- scandium orthoborate (space group C2/c): DFT-HSE06 formation enthalpy -3.16 eV/atom
- PdCr2O6 (space group P2/m): DFT-r2SCAN (remark: the magnetic order is undecided) energy of the lowest non-ferromagnetic order relative to the ferromagnetic state -3 meV per magnetic atom
- Mg15CdO16 (space group R-3m): DFT-HSE06 formation enthalpy -2.67 eV/atom
- SnV2I6 (space group P-31m): r2SCAN+rVV10 incompressibility 33 GPa
- Ta3W2Ni4 (space group I4/mmm): DFT-r2SCAN rms Fermi velocity 4.12 10⁵ m/s, intraband plasma frequency for a-axis polarisation 4.20 eV, plasma frequency along the b axis 4.20 eV, c-axis plasma frequency 2.43 eV
- aluminium antimonide (space group P6_3mc): DFT-r2SCAN formation enthalpy -0.27 eV/atom; vs experimental value: AlSb (F-43m): formation enthalpy -12.034 kcal/mol (298 K)
- Ni2Ga2Ge (space group P-3m1), (11-20) facet, no spin: DFT-r2SCAN workfunction 4.69 eV
- barium digermanate (space group Cmce): an optimally tuned hybrid (PBE-based) tuned short-range exact-exchange admixture 28.5 %, position variance ⟨r²⟩ − ⟨r⟩² of the tuning Wannier function 0.83 Å²
- BaSc3Ru2Ge (space group P4/nmm): DFT-r2SCAN G 33 GPa, Young's modulus (Y) 83 GPa
- Ce3(PO4)4 (space group P1): r2SCAN+U calculated bandgap energy 1.36 eV
- CaPbS2 (space group P4/mmm): DFT-HSE06 calculated bandgap energy 1.06 eV
- Y7ThN8 (space group P4/mmm): DFT-r2SCAN magnetic moment 0.00 μB/atom
- Pr3AsO6 (space group Cmc2_1), (021) facet: DFT-r2SCAN (remark: may be polar) surface energy per unit area 0.95 J/m2
- K3Mg2Cl7 (space group I4/mmm): DFT-HSE06 calculated minimum direct band gap 6.58 eV
- Sc2CoAl3 (space group P63/mmc), (10-10) surface: DFT-r2SCAN surface energy per unit area 1.52 J/m2
- Zn4ReN5 (space group I-4): DFT-HSE06 volume per atom 12.3 A^3/atom
- MoIrB (space group P63mc): DFT-r2SCAN magnetic moment 0.00 μB/atom
- germanium(IV) selenide (space group I2_12_12_1): r2SCAN+rVV10 density ρ 4.87 g/cm3, energy relative to competing phases 29 meV per atom, energy of cohesion 3.43 eV/atom; vs experimental value: GeSe2 (amorphous): density 4.16 g/cm³ (293 K); GeSe2 (phase not stated): cohesive energy 3.14 eV per atom (heats of formation)
- NaNdCoSi (space group P4/nmm): r2SCAN+rVV10 volume per atom 24.2 A^3/atom
- Sc17TaMo2TcO36 (space group P1), (001) facet: DFT-r2SCAN surface energy per unit area 0.88 J/m2
- NaCrV4O12 (space group P-1): r2SCAN+U η_OER 1.30 V, ΔG(OH* → O*) 2.53 eV, ΔG(*OH) 1.60 eV
- Ba4Ti2O7(O2) (space group P4/nmm): r2SCAN+rVV10 magnetic moment 0.00 μB/atom
- Cu2NiAl (space group I4/mmm): DFT-PBEsol volume per atom 11.6 A^3/atom
- Y3MnSi5 (space group P-62m): DFT-r2SCAN density ρ 4.46 g/cm3, energy relative to competing phases 46 meV per atom, energy of cohesion 4.99 eV/atom, DOS at the Fermi level 0.26 per eV per atom
- rock-salt CrN (space group Fm-3m), (100) surface: r2SCAN+rVV10 workfunction 3.61 eV
- K2CuGaAs2 (space group P42/m): DD-r2SCANH with spin-orbit coupling calculated bandgap energy 1.90 eV
- Th2O2S (space group P-3m1), (10-14) facet: DFT-PBEsol surface energy per unit area 0.95 J/m2
- ScHf5C6 (space group C2/m), (131) facet: the study of adsorption in HSE06+D4 (starting from r2SCAN's structures) HSE06-D4 Ead of H -1.36 eV
- Zr3In (space group Pm-3m): DFT-r2SCAN formation enthalpy -0.30 eV/atom
- TiWO5 (space group P4/n): r2SCAN+U calculated bandgap energy 3.13 eV
- zinc chromate(VI) (space group I-4), P at the Cr position: the study of a defect (r2SCAN+rVV10, along one configuration coordinate) defect Huang-Rhys factor S 12.5
- Zn4B6O13 (space group I-43m): HSE06 with spin-orbit coupling where it matters, at 300 K HSE06 electron DOS mass 0.65 m₀